compound  space group  system  theory  remark  result
*CH3C(C)CH2 → *CH2C(C)CH2 + *H on Al3Ta(110) (Al-terminated)  -  -  harmonic transition-state theory on optB88-vdW//rev-vdW-DF2  the same calculation in rev-vdW-DF2 missed its lab check on barriers  log10 of the rate constant of the forward reaction in s⁻¹ at 200 °C 0.8; log10 of the rate constant of the forward reaction in s⁻¹ at 300 °C 2.9; log10 of the rate constant of the forward reaction in s⁻¹ at 400 °C 4.5; base-10 logarithm of the per-site reverse rate constant in s⁻¹ at 300 °C and unit coverages 6.1
chlorine incorporated in place of oxygen in the amorphous In2O3 network  -  O site with O–In bonds of 2.04, 2.05 and 2.10 Å before defect formation, εF at the CBM, μ = ½E(Cl2) and ½E(O2)  DD-PBE0  a learned potential made the glass; not checked against measurements; one site in one model; may include the glass's own relaxation; includes a lasting rearrangement of the glass  E_form, charge state +1 1.43 eV
a-InGaZnO4  -  O atom (bonded to 1 In, 1 Ga and 1 Zn; 3.96 Å from the defect) at interstitial H (charge -1; as H on metal; nearest metals Zn at 1.7 Å, Zn at 1.8 Å, Ga at 3.0 Å, Ga at 3.0 Å and Zn at 3.2 Å)  r2SCAN  not checked against measurements; a learned potential made the glass; usually not the lowest form at this charge; without the cell's charged background, about 0.2 eV higher per unit of positive charge; with the core hole its sign may differ  initial-state O 1s core-level shift (CLS) from the mean O binding energy in the defect-free film -0.38 eV; O 1s BE shift (initial state only, same atom, defective minus pristine) 0.00 eV
subsurface interstitial O under the Al/Ni-terminated NiAl(110) surface  -  1.4 O atoms/nm², most stable site up to 2.15 Å deep  rev-vdW-DF2  this method missed its lab check on pure metals  absorption energy (O referenced to gas-phase H2O − H2, negative = exothermic) 1.26 eV; ΔE relative to on-surface O 2.10 eV
GaN(10-10), bare before modification, with each of 3.0 N per nm² replaced by 3 Cl  -  reaction N(surface) + 3/2 Cl2(g) → 3 Cl(surface) + 1/2 N2(g), surface unit cell of 0.99 nm²  rev-vdW-DF2//r2SCAN+rVV10  not checked against measurements; a rebuilt layer, which a real surface needn't reach  average reaction energy from zero to this coverage -5.23 eV
Ru cluster (n = 6) deposited on α-cristobalite SiO2(101) with 4.9 Q³ (single) silanols per nm²  -  prior to any reaction with the substrate  rev-vdW-DF2  the same calculation in r2SCAN+rVV10 missed its lab check; may include a change of the surface itself; rests on an intact structure that is metastable against reacting with the surface; the flat form isn't level  energy of the heaped or upright form less the flat-lying form -3.82 eV
interstitial H near the interface of Si4O5N2 on Si(001)  -  1.3 Å into the Si from interface 1, bonded to 1 Si at charge +1, bonded to 1 Si at charge -1  HSE06  one site in one model; its depth differs with its charge  net spin moment, q = +1 0.00 Bohr magnetons; shortest bond distance from the H atom, to a neighbouring Si, charge state +1 1.478 Å; atomic charge of H in the intrinsic atomic orbital basis, charge state +1 -0.12 e
*CH2NH → *CHNH + *H on Mo3Si(110) (Si-terminated)  -  -  harmonic transition-state theory on r2SCAN+rVV10//rev-vdW-DF2  the same calculation in rev-vdW-DF2 missed its lab check on barriers  log10 of the rate constant of the forward reaction in s⁻¹ at 200 °C 5.1; log10 of the rate constant of the forward reaction in s⁻¹ at 300 °C 6.6; log10 of the rate constant of the forward reaction in s⁻¹ at 400 °C 7.6; base-10 logarithm of the per-site reverse rate constant in s⁻¹ at 300 °C and unit coverages 9.4; log10 of the reactive sticking coefficient at 300 °C 0.0
CH3C(CH2)NCCH/CoSi(100) with mixed Co/Si termination  -  -  rev-vdW-DF2  this method missed its lab check  energy of formation from CH4(g), NH3(g) and H2(g) 5.44 eV
gaseous RhOCl(PF3)  -  -  PBE0-D3(BJ)//ωB97X-D3(BJ)  the singlet is spin-contaminated, so the true gap may be twice this  ES − ET 25.6 kJ mol⁻¹
surface reaction WOCl4(ads) + Si(ads) → WOCl3(ads) + SiCl(ads) on W(110)  -  -  optB88-vdW//rev-vdW-DF2  this method puts whole depositions too far uphill  reaction energy at infinite separation of the adsorbed species -0.57 eV
Ge-doped antipolar o-Hf0.5Zr0.5O2 (Pbca) with Ge on 3.12% of cation sites and 3.12% of O sites vacant without charge compensation  -  fully relaxed, single Zr16Hf15GeO62 SQS  r2SCAN+rVV10  -  V per cation 33.28 Å^3
an O vacancy with added Cl near the interface of amorphous HfO2 on amorphous In2O3  -  1.3 Å into the amorphous In2O3 from interface 1  HISS  one site in one model; a nearby site is lower; a lower state of another sort isn't counted; a lower structure may be missing; not checked against measurements  passivation reaction energy referenced to Cl2 molecules, with the Fermi level at mid-gap of amorphous In2O3 (negative = exothermic) 1.03 eV; passivation energy relative to HCl less 1/2 H2, EF at midgap of amorphous In2O3 (negative if exothermic) 2.05 eV
Al-terminated γ-TiAl(110) with one Ti atom replaced by Ga at a depth of 1.3 Å  -  Miller indices in the 4-atom cell setting  RPBE on rescaled rev-vdW-DF2 geometries  the same calculation in rev-vdW-DF2 missed its lab check on pure metals  Ga-on-Ti defect formation energy E_f (chemical potentials: gas-phase GaH3 − 3/2 H2 for Ga, elemental solid for Ti) -1.28 eV; impurity segregation energy, E(this site) − E(same site type 4.2 Å deep) -0.19 eV
gaseous Mo(C6H6)(CO)2⁺  -  doublet, cation of: (benzene)dicarbonylmolybdenum  ωB97X-D3(BJ)  -  energy of zero-point vibrations 3.257 eV
gas-phase EI fragmentation pathway SiHFCl2 + e⁻ → SiHFCl + Cl⁺ + 2e⁻  -  -  PBE0-D3(BJ)//ωB97X-D3(BJ)  not checked against measurements  thermochemical threshold Eth(0 K) 17.73 eV
amorphous Ga2O3  -  O atom (bonded to 4 Ga; to 3 Ga without the defect; 3.08 Å from the defect) at an O vacancy (charge 0; the missing O was bonded to 4 Ga; nearest metals Ga at 1.4 Å, Ga at 2.0 Å, Ga at 2.1 Å, Ga at 2.2 Å and Ga at 3.4 Å)  r2SCAN  not checked against measurements; a learned potential made the glass; with the core hole its sign may differ  initial-state O 1s core-level shift (CLS) from the mean O binding energy in the defect-free film -0.04 eV; O 1s BE shift (initial state only, same atom, defective minus pristine) -0.45 eV
zinc-blende SiC  -  B dopant on a Si site (B_Si), using elemental reference phases for the atomic chemical potentials  rev-vdW-DF2 with HSE06 band edges  not checked against measurements  formation energy with the Fermi level at midgap 1.99 eV; most stable charge state with the Fermi level at midgap -1 e
Ta monovacancy in a-TaB2  -  mean across local environments, one per site  PBEsol on r2SCAN geometries  not checked against measurements; a learned potential made the glass; sites were chosen for an easy hop of the host's atom  vacancy formation energy relative to bulk Ta 2.77 eV
Ir  Fm-3m, No. 225  unsupported 0.77-nm-thick nanosheet with (100) faces, made, slab of 4 atomic layers, ordered F adlayer (6.7 atoms/nm²) on the top surface, 300 K, transport along [001]  PBEsol on rescaled r2SCAN geometries  not checked against measurements  Sharvin conductance per unit width 15.6 G₀/nm; conductance per unit cross-section in the ballistic limit 1.58 ×10¹⁵ S/m²; per-area ballistic conductance ratio (G/A)/(G/A)_bulk 0.767; conductivity relative to bulk at the same constant relaxation time 0.425; G_bal/G_bal,clean along the same crystal direction 0.705
Sc-substituted wurtzite AlN (33.3% cation-site substitution)  -  (0001) film, εxx = εyy = -1%, single SQS cell (Al32Sc16N48)  LDA  not checked against measurements  c-axis longitudinal acoustic velocity with piezoelectric stiffening 8.74 km/s
the aqueous cleavage of the Si-O bond of SiH2(OH)-OSiH3 (a cluster model of hydrogen silsesquioxane) by F⁻  -  3 further explicit waters, etchant at 1 mol/L, associative path  LC-ωPBE-D3(BJ)/SMD//B3LYP-D4  this method missed its lab check; the change with temperature is unreliable; rough, as its top isn't a saddle  log10 of the per-bond transition state theory rate in s⁻¹ at 80 °C in 1 M etchant 0.8
reaction CoCp(CO)* → Co(Cp)* + CO* on Al/Co-terminated CoAl(110)  -  -  rev-vdW-DF2  -  Co-C separation at the saddle point for the dissociating bond 2.48 Å; imaginary frequency of the transition state (magnitude, rigid slab) 126 cm^-1; total net Bader charge of the adsorbed species in the TS geometry -0.57 e; ZPE correction to Ea,fwd -0.01 eV
interstitial O at the asymmetric 52.2° grain boundary (3 -4 0)/(2 -11 10) (Σ75) in fcc Rh  -  site ranked 2 of 164 from the most stable by a learned potential, 0.92 solute atoms per nm²  r2SCAN + Landauer transport  this method missed its lab check on pure metals' clean boundaries; the solute changed the boundary's structure  excess specific resistance relative to the clean boundary 0.012 fΩ m²; specific resistance (resistance × area) 0.426 fΩ m²; mean probability of electron backscattering into the (3 -4 0) grain for incidence from that grain 50.1 %; mean probability of electron backscattering into the (2 -11 10) grain for incidence from that grain 49.5 %; Landauer conductance divided by cross-sectional area 1.169 ×10¹⁵ S/m²